Simulation summary

[r²SCAN+rVV10] monoclinic AgCuReCl6 (P21): maximum atomic magnetic moment μ_max = 1.71 μ_B, μ_0M_s = 0.00 T, energy by which FM order is favored over the best competing order = -15 meV per magnetic atom
[r2SCAN] CsAlTaSi2N5 (Cm): maximum atomic magnetic moment μ_max = 0.14 μ_B, μ_0M_s = 0.00 T, abs((N_↑ − N_↓)/(N_↑ + N_↓)) at EF = 0.00 %, energy by which FM order is favored over the best competing order = -26 meV per magnetic atom
[r2SCAN] La3ThV4O12 (Pm): maximum atomic magnetic moment μ_max = 1.70 μ_B, μ_0M_s = 0.00 T, energy by which FM order is favored over the best competing order = -20 meV per magnetic atom
[r2SCAN] orthorhombic Gd2MgHfO6 (Ibca): maximum atomic magnetic moment μ_max = 6.84 μ_B, μ_0M_s = 0.00 T, energy by which FM order is favored over the best competing order = -3 meV per magnetic atom